Within r2SCAN, tetragonal Mg4Ag11Be (space group P4mm) is found to have a density ρ of 7.95 g/cc, a formation energy with respect to competing phases of 51 meV/atom, an atomisation energy per atom of 2.71 eV/atom and a DOS(EF) of 0.25 per eV per atom.

Within r2SCAN, rhombohedral K7Nb8O24 (space group R3m) is found to have a density ρ of 4.51 g/cc, a formation energy with respect to competing phases of 36 meV/atom, an atomisation energy per atom of 5.94 eV/atom and a DOS(EF) of 0.35 per eV per atom.

Within r2SCAN+rVV10, AgBeAlTe3 (space group C2221) is found to have a density ρ of 5.29 g/cc, a formation energy with respect to competing phases of 41 meV/atom and an atomisation energy per atom of 3.41 eV/atom.

CeTbSe3 (space group Fddd) was studied in r2SCAN, where its density ρ equals 5.68 g/cc and its formation energy with respect to competing phases equals 44 meV/atom.

Within r2SCAN, Au3Ga2 (space group P4132) is found to have a density ρ of 14.13 g/cc, a formation energy with respect to competing phases of 230 meV/atom, an atomisation energy per atom of 3.15 eV/atom and a DOS(EF) of 0.40 per eV per atom.

orthorhombic Ta2WO8 (space group Pma2) was studied in r2SCAN, where its density ρ equals 7.76 g/cc, its formation energy with respect to competing phases equals 0 meV/atom and its atomisation energy per atom equals 7.05 eV/atom.

orthorhombic TaFe2Co3Sb3 (space group Imm2) was studied in r2SCAN, where its density ρ equals 9.23 g/cc, its formation energy with respect to competing phases equals 123 meV/atom, its atomisation energy per atom equals 4.42 eV/atom and its DOS(EF) equals 0.21 per eV per atom.

Within r2SCAN, orthorhombic Gd2Pd2O7 (space group Imma) is found to have a density ρ of 7.96 g/cc, a formation energy with respect to competing phases of 58 meV/atom and an atomisation energy per atom of 5.30 eV/atom.